Computed values

Formula & Symmetry & Functional & Rigidity modulus [GPa] & Young's modulus [GPa] \\
\hline
Ti3V5C3 & P4/mmm & r2SCAN & 98 & 251 \\
KY3ThCoNi2C9 & Pmn21 & r2SCAN & 44 & 116 \\